DFT results

Calculations on Al6Cd4O12Te in I-43m (temperature: 300) with Boltzmann equation in r2SCAN yield an average relative linewidth ⟨Γ/ω⟩ at 300 K from the r2SCAN phonon Boltzmann equation of 1.3 %. With Boltzmann equation in r2SCAN, we obtain for BaF4Zn in I41/a (temperature: 300) an average relative linewidth ⟨Γ/ω⟩ at 300 K from the r2SCAN phonon Boltzmann equation of 8.7 %. With Boltzmann equation in r2SCAN, we obtain for K2O3Te in P-3 (temperature: 300) an average relative linewidth ⟨Γ/ω⟩ at 300 K from the r2SCAN phonon Boltzmann equation of 8.3 %. Calculations on CsVWO6 in Fddd (temperature: 300) with Boltzmann equation in r2SCAN yield an average relative linewidth ⟨Γ/ω⟩ at 300 K from the r2SCAN phonon Boltzmann equation of 18.8 %. With Boltzmann equation in r2SCAN, we obtain for TiO2 in Fd-3m (temperature: 300) an average relative linewidth ⟨Γ/ω⟩ at 300 K from the r2SCAN phonon Boltzmann equation of 47.4 %. Calculations on LiO2Sc in I41/amd (temperature: 300) with Boltzmann equation in r2SCAN yield an average relative linewidth ⟨Γ/ω⟩ at 300 K from the r2SCAN phonon Boltzmann equation of 8.1 %.